Q: What does PBEsol give for a (10-11)-oriented surface of trigonal samarium oxysulfide [No. 164] (5.9 Å film)?
A: The surface energy is 1.4 J/m².